Simulation summary

Q: What does r2SCAN+rVV10 with HSE06 band edges give for P on S's site in BS2 (P21/c) (site 4e at 0.39 0.74 0.78)?
A: The emission linewidth at room temperature for hole capture by the -1 charge state is 0.28 eV.

Task: estimate the r2SCAN with HSE06 band edges result for the point defect O(N) in chalcopyrite-type CuN2P.
Answer: emission linewidth at room temperature for hole capture by the -1 charge state 0.37 eV

Task: estimate the r2SCAN with HSE06 band edges result for Er on Cd's site in Cu2CdGeTe2S2 (C2) (remark: further charges may be stable).
Answer: emission linewidth at room temperature for hole capture by the -1 charge state 0.25 eV

Q: What does r2SCAN with HSE06 band edges give for the point defect F(O) in InO6RhSr3 (R-3c) (remark: further charges may be stable)?
A: The emission linewidth at room temperature for hole capture by the 0 charge state is 0.68 eV.

Q: What does r2SCAN with HSE06 band edges give for Li on Ca's site in CaB4O7 (Pmn21) (remark: further charges may be stable)?
A: The emission FWHM at room temperature for electron capture in charge state 0 is 0.98 eV.

Q: What does r2SCAN with HSE06 band edges give for the point defect N(Ga) in Al2GaN3 (Cm) (site 2a at 0 0 0)?
A: The emission FWHM at room temperature for electron capture in charge state +1 is 0.58 eV.

Q: What does r2SCAN with HSE06 band edges give for the point defect V(F) in Al2B2F2O6Sn (I4_1/amd)?
A: The emission linewidth at room temperature for hole capture by the 0 charge state is 0.95 eV.

Q: What does r2SCAN with HSE06 band edges give for the point defect Mg(V) in CuMgO4V (Cmcm) (remark: further charges may be stable)?
A: The emission linewidth at room temperature for hole capture by the -2 charge state is 0.30 eV.